Calculated properties

Compound	Symmetry	Case	Theory	Result
Hf3CN2	C2/m	C2/m chemical order, 39% hetero-pairs	AM05	DOS within ~0.4 eV of E_F 0.245 states/eV per atom
Ba-Pb compound BaPb3	R-3m	-2.25% biaxial strain parallel to (0001), zero out-of-plane strain	PBEsol	DOS within ~0.4 eV of E_F 0.488 states/eV per atom; half-trace of the in-plane stress tensor (compression negative) -2.027 GPa